DFT results

MoO2Cl2 on the bare nickel (111) surface, molecular adsorption, coverage 1.20 nm⁻² by r2SCAN+rVV10 (remark: at best metastable, as a reacted form is lower in r2SCAN+rVV10) → shortest Mo-Ni bond length between adsorbate and surface 2.48 Å, shortest Cl-Ni bond length between adsorbate and surface 2.36 Å, shortest O-Ni bond length between adsorbate and surface 1.93 Å, largest change in Mo–Cl bond distance upon adsorption 0.298 Å, largest change in Mo–O bond distance upon adsorption 0.286 Å